| formula | space group | system | theory | result |
|---|---|---|---|---|
| alpha-cobalt | P6<sub>3</sub>/mmc | Re<sub>Co</sub> defect, site fraction 1/36 | PBEsol+DMFT | largest local d moment surviving at long times in the paramagnet 0.700 μ_B; maximum instantaneous local moment of a d shell 1.597 μ_B |
| monoclinic AuPd<sub>8</sub>Fe<sub>2</sub> | C2/m | - | PBEsol+DMFT | largest local d moment surviving at long times in the paramagnet 3.057 μ_B; maximum instantaneous local moment of a d shell 3.158 μ_B |
| tetragonal AlNi<sub>5</sub>Se<sub>2</sub> | I4/mmm | - | PBEsol+DMFT | largest local d moment surviving at long times in the paramagnet 0.080 μ_B; maximum instantaneous local moment of a d shell 1.020 μ_B; quasiparticle mass enhancement 1.385 |
| tetragonal Pt<sub>2</sub>Fe<sub>3</sub> (101) | I4/mmm | thickness t = 7.9 Å | PBEsol+DMFT | largest local d moment surviving at long times in the paramagnet 2.873 μ_B; maximum instantaneous local moment of a d shell 3.019 μ_B |